Computed values

HSE06 predicts that HfTiVInC (space group Pmmm) (remark: doubtful: the cell and its end members may not have kept one structure) has a ΔH_mix relative to HfTi2InC (P4/mmm) and HfV2InC (P4/mmm) of -43.76 meV atom⁻¹.